Simulation summary

gas-phase reaction SBr → S + Br
functional: PBE0-D3(BJ)
S-Br bond distance to the departing ligand in the reactant complex: 2.119 angstrom
total Wiberg-Mayer bond order to the leaving ligand: 1.28
relaxed bond stiffness (inverse compliance) of the bond being cleaved: 303 N/m
Σq_Bader over the atoms of the leaving ligand, reactant state: -0.03 e
electronic dissociation energy to unrelaxed fragments: 267 kJ mol⁻¹